First-principles data

| compound | space group | system | method | result |
|---|---|---|---|---|
| K2CaCdSb2 | P-4m2 | - | DFT (PBEsol) | theoretical largest spacing between adjacent energy levels near the Fermi level 0.765 eV; theoretical HOMO-LUMO gap 0.765 eV |
| LaRuSn | - | (001) film, thickness t ≈ 10 Å (ordered-cell indices), Y substitution at the outermost La sites | HSE06 hybrid DFT | theoretical Eg 0.00 eV |